Calculated properties

formula & symmetry & system & theory & workfunction [eV] \\
\hline
InNbTi$_2$ (110) surface & #225 & 6.9 Å film & r2SCAN+rVV10 & 4.44 \\
LaTe$_3$Zr (001) surface & #12 & 9.4 Å film & HSE12s & 4.56 \\
FeHf$_2$In (110) surface & #123 & 10.7 Å film & DFT (PBEsol) & 4.19 \\
BaIn$_3$Zn (100) surface & #107 & 7.1 Å film & r2SCAN meta-GGA & 3.62 \\
LaSc2Ga4 & Immm & (001) surface, 8.8 Å film & r2SCAN meta-GGA & 3.27 \\
AlMo$_2$N$_4$W (11-20) surface & #156 & 4.4 Å film & DFT (PBEsol) & 3.95 \\
Ge$_2$Ti (0001) surface & #180 & 11.3 Å film & HSE06 hybrid DFT & 4.10 \\
N$_4$NbTiZr$_2$ (110) surface & #99 & 11.1 Å film & HSE06 hybrid DFT & 2.37 \\
S$_4$Sc$_5$Si (110) surface & #87 & 5.8 Å film & MS-B86bl & 2.53 \\
CuLa$_3$ (100) surface & #44 & 5.4 Å film & BEEF-vdW & 3.18 \\
Ni$_3$Sr$_2$ & - & (110)-oriented film, about 9 Å thick, with Ca for the outermost Sr & r2SCAN meta-GGA & 3.14 \\
Ru2Co2CuAl5 & P4/mmm & (101) surface, 11.6 Å film & r2SCAN meta-GGA & 3.95 \\